clean m-HfO₂(1̄11), surface Hf atom (bonded to 6 O, and to F of the adsorbate; 1.1 Å below the adsorbate-free surface's top heavy atom; one of 2 alike) beside intact adsorbed MoF6, coverage 0.76 × 10¹⁴ cm⁻²
functional: r2SCAN on r2SCAN+rVV10 geometries
remark: at best metastable, as a reacted form is lower
Bader atomic charge q(Hf) in the electronic ground state: 2.65 e
Q_Bader of Hf (final state, incl. core-hole charge): 2.80 e
range of initial-state Hf 4f7/2 core-level shifts among like atoms (max − min): 0.08 eV